Compound, Theory, Remark, Log10 of the desorption rate constant in s⁻¹ (200 °C), Log10 of the desorption rate constant in s⁻¹ (300 °C), Log10 of the desorption rate constant in s⁻¹ (400 °C)
AlHI2 adsorbed on Mo(110), detailed balance with unit sticking on rev-vdW-DF2, "this method missed its lab check on binding energies; a bond is so stretched that an adsorbate may be little more than its pieces; some starts fell apart, so it may be short-lived", -26.8, -19.2, -13.8
cyclo-CH(CH2CH3)CH2CH2CH2CH2CH2 adsorbed on Ru(10-15), detailed balance with unit sticking on rev-vdW-DF2, this method missed its lab check on binding energies, 4.8, 7.0, 8.4
SiBr3Cl adsorbate on a Mo/Si-terminated (110) slab of tetragonal MoSi2, detailed balance with unit sticking on r2SCAN+rVV10//rev-vdW-DF2, the same calculation in rev-vdW-DF2 missed its lab check on binding energies, -7.1, -3.0, -0.1
NiI2 on the Ni/Si-terminated (111) surface of NiSi, detailed balance with unit sticking on RPBE//rev-vdW-DF2, "the same calculation in rev-vdW-DF2 missed its lab check on binding energies; some starts fell apart, so it may be short-lived", -13.2, -7.9, -4.2
Al(CH3)Cl2 on Rh(211), detailed balance with unit sticking on r2SCAN+rVV10//rev-vdW-DF2, "the same calculation in rev-vdW-DF2 missed its lab check on binding energies; some starts fell apart, so it may be short-lived; the slab's lower magnetic state isn't used", -16.9, -10.9, -6.7
surface-bound Si(CH3)3(N(C(CH3)(NCH3))(CH3)) on a (111)-oriented iridium substrate, detailed balance with unit sticking on optB88-vdW//rev-vdW-DF2, the same calculation in rev-vdW-DF2 missed its lab check on binding energies, 1.9, 5.4, 7.9
atomic Br adsorbed on Si/Ti-terminated C54-TiSi2(131) (axes a < b < c), detailed balance with unit sticking on rev-vdW-DF2, this method missed its lab check on binding energies, -25.9, -19.0, -14.1
adsorbed SiCl3F on Si-terminated NiSi2(111), detailed balance with unit sticking on optB88-vdW//rev-vdW-DF2, the same calculation in rev-vdW-DF2 missed its lab check on binding energies, 11.4, 12.1, 12.6